DFT results

- gas-phase ion-pair formation e⁻ + Ti(CF3)(OMe)3 → Ti(CF3)(OMe)2⁺ (rearranged) + OCH3⁻ + e⁻: r2SCAN-D4//ωB97X-D3(BJ) (remark: not checked against measurements) thermochemical threshold at 0 K 8.64 eV
- 1T-HfS2 in No. 164, Ta_i center: r2SCAN+rVV10 Bader charge of the Ta atom in charge state +5 2.29 e, Bader charge of the Ta atom in charge state +4 2.09 e, Bader charge of the Ta atom in charge state +2 1.72 e, Bader charge of the Ta atom in charge state +1 1.58 e, Bader charge of the Ta atom in charge state 0 1.55 e
- gas-phase ion-pair formation e⁻ + SiMeEt → SiEt⁺ + CH3⁻ + e⁻: PBE0-D3(BJ)//ωB97X-D3(BJ) (remark: not checked against measurements) thermochemical threshold at 0 K 9.95 eV
- isolated neutral Sc–Ga atom pair, lowest electronic state found, relative to the separate atoms: scalar-relativistic Hartree-Fock (remark: not checked against measurements) interaction energy at a separation of 0.2 Å 11870.0 eV, interaction energy at a separation of 0.25 Å 7220.2 eV, interaction energy at a separation of 0.3 Å 4665.2 eV, interaction energy at a separation of 0.35 Å 3187.6 eV, interaction energy at a separation of 0.4 Å 2280.2 eV, interaction energy at a separation of 0.45 Å 1649.5 eV
- GeAsSe in No. 52, Sb_Se center: HSE06 hybrid DFT (remark: not checked against measurements) spectral width of the emission at T = 300 K (h⁺ capture, initial q = -1) 0.21 eV
- one Pd atom on free-standing monolayer 1T-HfSe2 with one Se vacancy in the upper face: rev-vdW-DF2 on r2SCAN+rVV10 geometries (remark: not checked against measurements) through-sheet diffusion barrier from above, starting at the landing site 1.70 eV, activation energy for passing through the sheet from below, starting from the landing site 0.52 eV
- B1-phase GaN with Zn occupying 16.7% and Hf occupying 16.7% of cation sites, stress-free, one quasi-random Ga32Zn8Hf8N48 cell: r2SCAN+rVV10 effective coordination number of gallium 5.8, average bond length of Ga 2.120 Å, effective coordination number of hafnium 5.9, average bond length of Hf 2.175 Å, effective coordination number of zinc 5.8, average bond length of Zn 2.196 Å
- surface-fluorinated bixbyite In2O3(111) (F coverage: 3.4 atoms/nm²), reaction In* + F* + SiI4(g) → InI* + SiFI3(g) at a top In atom (originally bonded to 3 O and 3 F), 1.78 nm² cell: ωB97M-V//r2SCAN+rVV10 (remark: not checked against measurements) ΔE_rxn for the ligand-uptake step -1.24 eV
- α-quartz GeO2, As_i center: r2SCAN with HSE06 band edges (remark: a lower state may be missing; the host's gap may be too narrow; the carriers probably lie mostly on the host's atoms) (+1/-1) level relative to the valence band maximum 4.20 eV, (+1/-1) level's depth below the conduction band minimum 1.28 eV
- the gas-phase dissociation HfCp2H⁻ → HfCpH⁻ + Cp: ωB97M-V//ωB97X-D3(BJ) (remark: not checked against measurements; a ground state's spin is unsure; more diffuse functions might bind the anion more) D(0 K) 4.66 eV
- dissociation of adsorbed SiCl2CH2CHCH2 into adsorbed SiClCH2CHCH2 and an adsorbed Cl atom on Ni-terminated δ-Ni2Si(100) (axes b < a < c): rev-vdW-DF2 TS Si···Cl distance (bond cleavage) 2.98 Å, ν_imag of the transition state (magnitude, slab frozen) 74 cm-1, net Bader charge on the adsorbate in the activated complex -0.19 e, ZPE(TS) − ZPE(reactant state) -0.02 eV
- a 4-layer stack of MoSe2 in AbA BcB CaC BcB stacking, sites lettered from the bottom, anions in capitals: r2SCAN+rVV10 (remark: not checked against measurements) valence band edge E_v at the zone centre relative to the vacuum above the top surface -5.224 eV, fraction of the VBM probability density in layer 1 from the bottom 5 %, fraction of the VBM probability density in layer 2 from the bottom 34 %, fraction of the VBM probability density in layer 3 from the bottom 48 %, fraction of the VBM probability density in layer 4 from the bottom 12 %, conduction band edge E_c at 0.56 of the Γ–K distance from the zone center, relative to the vacuum level on the upper side -4.098 eV
- bixbyite Sc2O3, Li_i center: r2SCAN meta-GGA (remark: this charge state isn't settled) nearest-neighbour Li–O distance, charge state -1 2.00 Å, nearest-neighbour Li–O distance, charge state -2 1.93 Å, nearest-neighbour Li–O distance, charge state -3 1.91 Å
- gas-phase DEA reaction WO2Cl2 + e⁻ → WOCl2⁻ + O: ωB97M-V//ωB97X-D3(BJ) (remark: not checked against measurements) thermochemical threshold at 0 K 4.83 eV
- reaction Co(EtCp)* → Co* + (EtCp)* on Co(0001): r2SCAN+rVV10//rev-vdW-DF2 (remark: the same calculation in rev-vdW-DF2 missed its lab check; the saddle has no imaginary mode on a rigid slab) barrier height from the adsorbed reactant to the transition state 0.68 eV
- B1-phase GaN with Zn occupying 16.7% and Zr occupying 16.7% of cation sites, stress-free, one quasi-random Ga32Zn8Zr8N48 cell: r2SCAN meta-GGA (remark: not checked against measurements) unit-cell edge length a 4.325 Å
- clean Si0.75Ge0.25(001)-(2×1), coherently strained to the Si lattice constant (−1.0%), reaction SiH4(g) → SiH3* + H* (dissociative adsorption) at the two atoms of one dimer (bare Si and bare Si), 2.36 nm² cell: rev-vdW-DF2//r2SCAN+rVV10 (remark: not checked against measurements; one random arrangement of the alloy) energy of adsorption before reaction, with negative values for bound states -0.39 eV, energy change on going from the separated reactants to the product -1.96 eV
- gas-phase dissociative electron attachment e⁻ + InMeBr2 → InMeBr⁻ + Br: r2SCAN-D4//ωB97X-D3(BJ) (remark: not checked against measurements) thermochemical threshold at 0 K 1.36 eV
- glassy InGaZnO4, Zn atom (with a share of the trapped electrons; neighbours O at 1.98, 2.01 and 2.04 Å; nearest metal Ga at 2.82 Å; 1.65 Å from the defect) at an O vacancy (charge 0; the missing O was bonded to 2 Ga and 1 Zn; nearest metals Ga at 1.6 Å, Zn at 1.6 Å, Ga at 1.7 Å, Zn at 3.1 Å and In at 3.3 Å): LAK on r2SCAN geometries (remark: such values missed their lab check; a learned potential made the glass) ⁶⁷Zn NMR quadrupolar coupling parameter C_Q 19.2 MHz, asymmetry η_Q of the quadrupole coupling tensor 0.56
- 7 at.% F-doped silica glass (SiOF) modeled as Si36F8O68, one NO molecule, at one cell's bottleneck, in a ring of 11 Si and 11 O atoms, centred 2.02 Å from the nearest atom of the undisturbed glass, closest contact O to F 2.61 Å: transition-state theory on r2SCAN+rVV10 (remark: not checked against measurements; the glass is a bond-switching model; the search can miss sites where the gas takes an electron or reacts; uncertain by an order of magnitude or more; a real film may be far more permeable) decadic logarithm of the gas permeability coefficient in mol·m⁻¹·s⁻¹·Pa⁻¹ for that cell at infinite dilution and 25 °C -21.2, decadic logarithm of the gas permeability coefficient in mol·m⁻¹·s⁻¹·Pa⁻¹ for that cell at infinite dilution and 200 °C -18.9, decadic logarithm of the gas permeability coefficient in mol·m⁻¹·s⁻¹·Pa⁻¹ for that cell at infinite dilution and 400 °C -17.7, decadic logarithm of the gas permeability coefficient in mol·m⁻¹·s⁻¹·Pa⁻¹ for that cell at infinite dilution and 900 °C -16.4
- isolated neutral C–Fe atom pair, lowest electronic state found, head-on collision, by centre-of-mass energy: scalar-relativistic PBE0 (remark: not checked against measurements) distance of closest approach at 1000 eV 0.3349 Å, distance of closest approach at 3000 eV 0.2075 Å
- the aqueous cleavage of the Si-Si bond of Si(OH)3-SiH3 (a cluster model of silicon) by water (helped by HF), 3 further explicit waters, etchant at 1 mol/L, associative path: ωB97M-V/C-PCM//B3LYP-D4 (remark: this method missed its lab check) Gibbs free energy of activation ΔG‡ at 25 °C for the greatest climb from the reactants or any previously reached minimum 112.4 kJ/mol, log₁₀(k_TST/s⁻¹) per bond (25 °C, [etchant] = 1 M) -6.9
- amorphous 4:2:3 indium-gallium-zinc oxide, O atom (bonded to 1 In, 1 Ga and 1 Zn at 1.82 to 2.23 Å), defect-free, quenched sample 2: LAK on r2SCAN geometries (remark: such values missed their lab check; a learned potential made the glass; the sign means little, as η is near 1) ¹⁷O QCC (C_Q) -4.49 MHz
- surface reaction CH3CH(CH3)NCH(O)CHNCH(CH3)CH3_ads → CH3CH(CH3)NCHCHO_ads + CH3CH(CH3)N_ads over Ni(111): RPBE//rev-vdW-DF2 (remark: not checked against measurements) surface reaction energy ΔE, each adsorbate in its own cell -1.32 eV
- Hf0.5Zr0.5O2/SiO2 on a (001)-oriented silicon substrate, O atom (bonded to 2 Si at 1.65 to 1.66 Å with an angle of 139°; 2.6 Å from the defect's centre; 2.9 Å into the amorphous SiO2 from the Si/SiO2 interface at the channel's upper face) at an O vacancy (charge 0; 2.2 Å into the amorphous SiO2 from the Si/SiO2 interface at the channel's upper face) in a stack: PBEsol ΔSCF on HSE06 geometries (remark: atoms' shifts narrowly missed their lab check; one small model of the interface) XPS binding-energy shift of O 1s from the same atom's defect-free value -0.38 eV, O 1s binding-energy shift excluding final-state screening, vs. the same atom with no defect -0.08 eV, screening part of the defect-induced O 1s core-level shift (same atom, with vs. without the defect) -0.30 eV
- Al2Y in No. 227, Al_i center: RPBE (remark: the same calculation in r2SCAN missed its lab check on diffusion in compounds) migration barrier 0.21 eV, activation energy for diffusion (formation + migration), stoichiometric crystal at 300 °C 3.79 eV
- missing O atom with F added, near the boundary of amorphous Al2O3 on amorphous InGaZn4O7, 0.2 Å into the amorphous InGaZn4O7 from interface 2: r2SCAN meta-GGA (remark: one site in one model; a lower structure may be missing; includes a wider rearrangement of the stack; not checked against measurements) F binding energy relative to interstitial F 7.0 Å into a-InGaZn4O7, positive if bound, E_F at the VBM of a-InGaZn4O7 1.77 eV, binding energy of F relative to interstitial F at 7.0 Å into the amorphous InGaZn4O7, positive for bound, E_F at the a-InGaZn4O7 midgap 1.77 eV, F binding energy relative to interstitial F 7.0 Å into a-InGaZn4O7, positive if bound, E_F at the CBM of a-InGaZn4O7 1.77 eV
- glassy Ga2O3, O atom (neighbours Ga at 1.77 Å (which has 4 O), Ga at 1.94 Å (3 O), Ga at 1.95 Å (6 O); 3.23 Å from the defect) at an O vacancy (charge 0; the missing O was bonded to 3 Ga; nearest metals Ga at 1.7 Å, Ga at 1.9 Å, Ga at 3.1 Å, Ga at 3.2 Å and Ga at 3.7 Å): HSE06 on r2SCAN geometries (remark: such values missed their lab check; a learned potential made the glass; includes a lasting rearrangement of the glass) ¹⁷O QCC (C_Q) 5.13 MHz, asymmetry η_Q of the quadrupole coupling tensor 0.39
- TaN in No. 189, Cl bound to the N vacancy, Cl next to 5 Ta and 4 N: r2SCAN meta-GGA (remark: rough, from a coarse k-mesh) trace of the relaxation volume tensor 11.1 Å^3
- gaseous Ir(CO)(N2)⁺, triplet, cation of: carbonyl(dinitrogen)iridium: r2SCAN-D4//ωB97X-D3(BJ) (remark: the singlet is spin-contaminated, so the true gap is probably about twice this) electronic energy of the singlet state with respect to the triplet state 0.23 eV
- adsorbed layer of P atoms on Cu(111), 0.9 nm² cell: rev-vdW-DF2 adsorbate formation energy averaged over the layer, 1.1 nm⁻², with chemical potentials set by PH3(g) and H2(g) -0.48 eV, adsorbate formation energy averaged over the layer, 4.4 nm⁻², with chemical potentials set by PH3(g) and H2(g) -0.67 eV, adsorbate formation energy averaged over the layer, 6.7 nm⁻², with chemical potentials set by PH3(g) and H2(g) -0.67 eV, adsorbate formation energy averaged over the layer, 8.9 nm⁻², with chemical potentials set by PH3(g) and H2(g) -0.66 eV, adsorbate formation energy averaged over the layer, 11.1 nm⁻², with chemical potentials set by PH3(g) and H2(g) -0.61 eV, adsorbate formation energy averaged over the layer, 13.3 nm⁻², with chemical potentials set by PH3(g) and H2(g) -0.58 eV
- 4H-SiC in P63mc, F on C's site next to P on Si's site, 4H polytype, charge +1, spin 1/2, on the hexagonal site of Si and the quasi-cubic site of C, about C1 symmetry, nucleus: Si with 3 C at 1.86 to 1.88 Å, with the most spin: HSE06 hybrid DFT (remark: the isotropic part lacks core polarization) ²⁹Si Fermi contact term -421 MHz, anisotropic HF interaction constant b for ²⁹Si (defined by A∥ = a + 2b) -60.0 MHz